Simulation summary

crystal; symmetry; case; functional; result
Pb₀.₅Sn₀.₅O; P4/nmm; randomly substituted solid solution; r²SCAN+rVV10; "mean nearest neighbour distances (Pb–O) 2.33 Å; mean nearest neighbour distances (Sn–O) 2.20 Å"
Ga0.938Mo0.062P; F-43m; random alloy; DFT-r2SCAN; "mean nearest neighbour distances (Ga–P) 2.36 Å; mean nearest neighbour distances (Mo–P) 2.36 Å"
MgSi(P₀.₂₅As₀.₇₅)₂; I4̄2d; randomly substituted solid solution; DFT-r2SCAN; "mean nearest neighbour distances (Mg–P) 2.56 Å; mean nearest neighbour distances (Mg–As) 2.61 Å; mean nearest neighbour distances (Si–P) 2.27 Å; mean nearest neighbour distances (Si–As) 2.35 Å"
(Gd₀.₂₅La₀.₇₅)₂CuO₄; I4/mmm; randomly substituted solid solution; DFT-r2SCAN; "mean nearest neighbour distances (Gd–O) 2.28 Å; mean nearest neighbour distances (La–O) 2.37 Å"
SiGe (25.5% Ge); Fd3̄m; randomly substituted solid solution; DFT-r2SCAN; "mean nearest neighbour distances (Si–Si) 2.36 Å; mean nearest neighbour distances (Si–Ge) 2.40 Å; mean nearest neighbour distances (Ge–Ge) 2.44 Å"
(Ti₀.₂₅Al₀.₇₅)₂O₃; P1̄; randomly substituted solid solution; r²SCAN+U; "mean nearest neighbour distances (Ti–O) 2.03 Å; mean nearest neighbour distances (Al–O) 1.93 Å"
ScPd2Sn0.25Al0.75; Fm-3m; random alloy; DFT-r2SCAN; "mean nearest neighbour distances (Pd–Sn) 2.85 Å; mean nearest neighbour distances (Pd–Al) 2.74 Å"
Mg0.125Zn0.875SiP2; I-42d; random alloy; DFT-r2SCAN; "mean nearest neighbour distances (Mg–P) 2.48 Å; mean nearest neighbour distances (Zn–P) 2.37 Å"
(V₀.₁₂₅In₀.₈₇₅)₂O₃; R3̄c; randomly substituted solid solution; r²SCAN+U; "mean nearest neighbour distances (V–O) 2.07 Å; mean nearest neighbour distances (In–O) 2.19 Å"
WTeSe; P63/mmc; random alloy; r²SCAN+rVV10; "mean nearest neighbour distances (W–Te) 2.72 Å; mean nearest neighbour distances (W–Se) 2.54 Å"
(Y₀.₆₂₅Gd₀.₃₇₅)₂O₃; Ia3̄; randomly substituted solid solution; DFT-r2SCAN; "mean nearest neighbour distances (Y–O) 2.29 Å; mean nearest neighbour distances (Gd–O) 2.32 Å"
Gd₀.₈₇₅Bi₀.₁₂₅VO₄; I4₁/amd; randomly substituted solid solution; DFT-r2SCAN; "mean nearest neighbour distances (Gd–O) 2.41 Å; mean nearest neighbour distances (Bi–O) 2.44 Å"
La₃Ir₀.₆₂₅Ta₀.₃₇₅O₇; Cmcm; randomly substituted solid solution; DFT-r2SCAN; "mean nearest neighbour distances (Ir–O) 1.98 Å; mean nearest neighbour distances (Ta–O) 2.00 Å"
V0.25Mn0.75O2; Pnma; random alloy; r²SCAN+U; "mean nearest neighbour distances (V–O) 1.92 Å; mean nearest neighbour distances (Mn–O) 1.90 Å"
Si₀.₉₃₃Nb₀.₀₆₇C; F4̄3m; randomly substituted solid solution; DFT-r2SCAN; "mean nearest neighbour distances (Si–C) 1.89 Å; mean nearest neighbour distances (Nb–C) 2.08 Å"
Sn₀.₈₇₉Zr₀.₁₂₁Se₂; P3̄m1; randomly substituted solid solution; r²SCAN+rVV10; "mean nearest neighbour distances (Sn–Se) 2.71 Å; mean nearest neighbour distances (Zr–Se) 2.72 Å"
Ti₃Al₀.₂₅Ga₀.₇₅; P6₃/mmc; randomly substituted solid solution; DFT-r2SCAN; "mean nearest neighbour distances (Ti–Al) 2.84 Å; mean nearest neighbour distances (Ti–Ga) 2.83 Å"
(Ni₀.₇₅Mg₀.₂₅)₂V₂O₇; P2₁/c; randomly substituted solid solution; r²SCAN+U; "mean nearest neighbour distances (Ni–O) 2.05 Å; mean nearest neighbour distances (Mg–O) 2.07 Å"
Ca₀.₁₀₈Mg₀.₈₉₂O; Fm3̄m; randomly substituted solid solution; DFT-r2SCAN; "mean nearest neighbour distances (Ca–O) 2.25 Å; mean nearest neighbour distances (Mg–O) 2.13 Å"
Pb0.75Mn0.25S; Fm-3m; random alloy; r²SCAN+rVV10; "mean nearest neighbour distances (Pb–S) 2.96 Å; mean nearest neighbour distances (Mn–S) 2.71 Å"
Ge(Se₀.₁₀₄S₀.₈₉₆)₂; Fdd2; randomly substituted solid solution; r²SCAN+rVV10; "mean nearest neighbour distances (Ge–Se) 2.35 Å; mean nearest neighbour distances (Ge–S) 2.23 Å"
As₂S₂.₆₈₈Se₀.₃₁₂; P2₁/c; randomly substituted solid solution; r²SCAN+rVV10; "mean nearest neighbour distances (As–S) 2.28 Å; mean nearest neighbour distances (As–Se) 2.42 Å"
Cd₀.₂₅Zn₀.₇₅GeP₂; I4̄2d; randomly substituted solid solution; DFT-r2SCAN; "mean nearest neighbour distances (Cd–P) 2.51 Å; mean nearest neighbour distances (Zn–P) 2.38 Å"
Nb₀.₂₂₂Ta₀.₇₇₈S₃; P2₁/m; randomly substituted solid solution; r²SCAN+rVV10; "mean nearest neighbour distances (Nb–S) 2.56 Å; mean nearest neighbour distances (Ta–S) 2.54 Å"
LaY₀.₇₅In₀.₂₅O₃; Pnma; randomly substituted solid solution; DFT-r2SCAN; "mean nearest neighbour distances (Y–O) 2.26 Å; mean nearest neighbour distances (In–O) 2.20 Å"
Fe0.233Ni0.767B; Cmcm; random alloy; DFT-r2SCAN; "mean nearest neighbour distances (Fe–B) 2.13 Å; mean nearest neighbour distances (Ni–B) 2.15 Å"
Ni₀.₇₅Co₀.₂₅Ta₂O₆; P4₂/mnm; randomly substituted solid solution; r²SCAN+U; "mean nearest neighbour distances (Ni–O) 2.09 Å; mean nearest neighbour distances (Co–O) 2.11 Å"
Ge₀.₆₂₅Pd₀.₃₇₅S; Fm3̄m; randomly substituted solid solution; r²SCAN+rVV10; "mean nearest neighbour distances (Ge–S) 2.59 Å; mean nearest neighbour distances (Pd–S) 2.56 Å"
GaTeSe (36.4% Se); P6₃/mmc; randomly substituted solid solution; r²SCAN+rVV10; "mean nearest neighbour distances (Ga–Te) 2.65 Å; mean nearest neighbour distances (Ga–Se) 2.48 Å"
V₀.₇₅Zr₀.₂₅N; Fm3̄m; randomly substituted solid solution; DFT-r2SCAN; "mean nearest neighbour distances (V–N) 2.14 Å; mean nearest neighbour distances (Zr–N) 2.19 Å"
Bi₃SbTe₃; R3̄m; randomly substituted solid solution; r²SCAN+rVV10; "mean nearest neighbour distances (Bi–Bi) 3.05 Å; mean nearest neighbour distances (Bi–Sb) 2.98 Å; mean nearest neighbour distances (Bi–Te) 3.16 Å; mean nearest neighbour distances (Sb–Sb) 2.90 Å; mean nearest neighbour distances (Sb–Te) 3.11 Å"
CdTe0.743S0.257; F-43m; random alloy; r²SCAN+rVV10; "mean nearest neighbour distances (Cd–Te) 2.81 Å; mean nearest neighbour distances (Cd–S) 2.57 Å"